Simulation summary

Compound; Symmetry; Functional; Volume per atom [A^3/atom]
rhombohedral InGa2; R-3m; HSE12s; 23.4